| Formula | Symmetry | Functional | Result | lab value |
|---|---|---|---|---|
| HfSn₄S₂Se₈ | P3m1 | rVV10 | C13 17.20 GPa; C33 34.64 GPa; C44 9.24 GPa; isotropic Poisson ratio (VRH) 0.274 | - |
| Ag₂TeI₄ | I4/m | PBEsol | C13 7.08 GPa; C33 25.56 GPa; C44 6.21 GPa; isotropic Poisson ratio (VRH) 0.242; isotropic aggregate V_P 1.903 km/s; v_t (polycrystal) 1.110 km/s | - |
| Cs₅CuAs₂ | R3̄m | PBEsol | C13 5.00 GPa; C33 42.40 GPa; C44 4.06 GPa; isotropic Poisson ratio (VRH) 0.332; isotropic aggregate V_P 2.270 km/s; v_t (polycrystal) 1.139 km/s | - |
| TiTaNiAu | P4mm | PBEsol | C13 152.4 GPa; C33 269.0 GPa; C44 109.4 GPa; isotropic Poisson ratio (VRH) 0.314; isotropic aggregate V_P 4.784 km/s; v_t (polycrystal) 2.493 km/s | - |
| Cr3Ni12Zn | P4/mmm | PBEsol | C13 177.4 GPa; C33 311.2 GPa; C44 151.3 GPa; maximum spin magnetic moment on a single atom 2.054 μB; isotropic Poisson ratio (VRH) 0.288 | - |
| Fe2Pt3Ni | P4/mmm | PBEsol | C13 176.2 GPa; C33 331.7 GPa; C44 127.9 GPa; maximum spin magnetic moment on a single atom 2.889 μB; isotropic Poisson ratio (VRH) 0.304; isotropic aggregate V_P 4.883 km/s | - |
| Rb2AgCoCl6 | P-3m1 | PBEsol | C13 1.99 GPa; C33 31.52 GPa; C44 2.19 GPa; isotropic Poisson ratio (VRH) 0.294 | - |
| Zr₂NbAu | P4/mmm | PBEsol | C13 113.7 GPa; C33 172.6 GPa; C44 63.20 GPa; isotropic Poisson ratio (VRH) 0.363; isotropic aggregate V_P 4.392 km/s; v_t (polycrystal) 2.038 km/s | - |
| KGaPH | P3m1 | PBEsol | C13 19.48 GPa; C33 41.45 GPa; C44 24.35 GPa; isotropic Poisson ratio (VRH) 0.223 | - |
| PdNi₅ | P6̄m2 | PBEsol | C13 149.7 GPa; C33 355.8 GPa; C44 58.54 GPa; maximum spin magnetic moment on a single atom 0.717 μB; isotropic Poisson ratio (VRH) 0.342; isotropic aggregate V_P 5.729 km/s | - |
| LaCo2SiP | I4mm | PBEsol | C13 102.4 GPa; C33 142.1 GPa; C44 114.7 GPa; maximum spin magnetic moment on a single atom 0.542 μB; isotropic Poisson ratio (VRH) 0.250; isotropic aggregate V_P 5.781 km/s | - |
| Zr₃Fe₂Rh | P4/mmm | PBEsol | C13 125.2 GPa; C33 255.1 GPa; C44 41.06 GPa; maximum spin magnetic moment on a single atom 0.782 μB; isotropic Poisson ratio (VRH) 0.359; isotropic aggregate V_P 5.290 km/s | - |
| MnFeCoNi | I-4m2 | PBEsol | C13 191.3 GPa; C33 400.3 GPa; C44 186.9 GPa; maximum spin magnetic moment on a single atom 1.912 μB; isotropic Poisson ratio (VRH) 0.264 | MnFeCoNi (Fm-3m): Poisson's ratio 0.22 (polycrystal) |
| TlHgGaF₆ | P312 | HISS | C13 19.06 GPa; C33 27.33 GPa; C44 9.44 GPa; isotropic Poisson ratio (VRH) 0.364 | - |
| Li₂Nb₂Se₃S | P3m1 | PBEsol | C13 38.35 GPa; C33 113.8 GPa; C44 47.42 GPa; isotropic Poisson ratio (VRH) 0.216; isotropic aggregate V_P 5.081 km/s; v_t (polycrystal) 3.058 km/s | - |
| Zr₄CoAg | P4/mmm | PBEsol | C13 98.58 GPa; C33 155.0 GPa; C44 56.77 GPa; maximum spin magnetic moment on a single atom 0.605 μB; isotropic Poisson ratio (VRH) 0.332; isotropic aggregate V_P 4.862 km/s | - |
| CdZn₂SSe₂ | I4̄m2 | PBEsol | C13 54.44 GPa; C33 86.43 GPa; C44 31.64 GPa; isotropic Poisson ratio (VRH) 0.334; isotropic aggregate V_P 4.289 km/s; v_t (polycrystal) 2.140 km/s | - |
| MoRu4Co | P-6m2 | PBEsol | C13 178.7 GPa; C33 575.8 GPa; C44 155.8 GPa; maximum spin magnetic moment on a single atom 1.185 μB; isotropic Poisson ratio (VRH) 0.280; isotropic aggregate V_P 6.656 km/s | - |
| RbNaMg₂P₂ | P4mm | PBEsol | C13 15.76 GPa; C33 24.07 GPa; C44 10.00 GPa; isotropic Poisson ratio (VRH) 0.239 | - |
| Ba₂SrS₃ | P3̄m1 | AM05 | C13 32.62 GPa; C33 74.99 GPa; C44 36.01 GPa; isotropic Poisson ratio (VRH) 0.249; isotropic aggregate V_P 4.493 km/s; v_t (polycrystal) 2.597 km/s | - |
| Ti₅TaCo₄ | P4/mmm | PBEsol | C13 150.0 GPa; C33 199.7 GPa; C44 72.24 GPa; maximum spin magnetic moment on a single atom 0.753 μB; isotropic Poisson ratio (VRH) 0.357; isotropic aggregate V_P 5.596 km/s | - |
| Mn₃FeNi₂ | P4/mmm | PBEsol | C13 153.6 GPa; C33 226.1 GPa; C44 131.6 GPa; maximum spin magnetic moment on a single atom 3.390 μB; isotropic Poisson ratio (VRH) 0.334 | - |
| TiPd₂Zn₃ | P4mm | PBEsol | C13 121.9 GPa; C33 194.5 GPa; C44 70.43 GPa; maximum spin magnetic moment on a single atom 0.363 μB; isotropic Poisson ratio (VRH) 0.392 | - |
| CrPt₄ | I4/m | PBEsol | C13 203.6 GPa; C33 358.7 GPa; C44 145.4 GPa; maximum spin magnetic moment on a single atom 1.469 μB; isotropic Poisson ratio (VRH) 0.307; isotropic aggregate V_P 4.638 km/s | - |
| BaSr3Sb2O | I4mm | PBEsol | C13 22.54 GPa; C33 60.18 GPa; C44 21.39 GPa; isotropic Poisson ratio (VRH) 0.236; isotropic aggregate V_P 3.851 km/s; v_t (polycrystal) 2.263 km/s | - |
| Fe4Co3Pd | I41/amd | r2SCAN | C13 158.8 GPa; C33 241.9 GPa; C44 122.1 GPa; maximum spin magnetic moment on a single atom 3.174 μB; isotropic Poisson ratio (VRH) 0.323; isotropic aggregate V_P 5.757 km/s | - |
| Au₂PdSn | I4̄m2 | PBEsol | C13 135.5 GPa; C33 166.0 GPa; C44 23.78 GPa; isotropic Poisson ratio (VRH) 0.437; isotropic aggregate V_P 3.399 km/s; v_t (polycrystal) 1.136 km/s | - |
| PtCu₂Al | I4̄m2 | PBEsol | C13 169.4 GPa; C33 234.2 GPa; C44 79.21 GPa; isotropic Poisson ratio (VRH) 0.359; isotropic aggregate V_P 4.843 km/s; v_t (polycrystal) 2.269 km/s | - |
| Li2IrCl6 | R-3 | rVV10 | C13 10.74 GPa; C33 31.67 GPa; C44 7.10 GPa; maximum spin magnetic moment on a single atom 0.522 μB; isotropic Poisson ratio (VRH) 0.282 | - |
| Pb₇S₆Te | R3̄m | LDA | C13 47.68 GPa; C33 90.08 GPa; C44 55.69 GPa; isotropic Poisson ratio (VRH) 0.257 | - |
| CaCoPdGe₂ | I4̄m2 | PBEsol | C13 83.18 GPa; C33 165.9 GPa; C44 52.99 GPa; maximum spin magnetic moment on a single atom 0.680 μB; isotropic Poisson ratio (VRH) 0.302; isotropic aggregate V_P 4.793 km/s | - |
| AgZn₂GaS₄ | I4̄2m | PBEsol | C13 64.45 GPa; C33 97.13 GPa; C44 38.63 GPa; isotropic Poisson ratio (VRH) 0.334; isotropic aggregate V_P 5.025 km/s; v_t (polycrystal) 2.507 km/s | - |